When HgGa4Sb4Te (No. 160) is calculated with HSE06 hybrid DFT, the calculated band gap is 0.5 eV.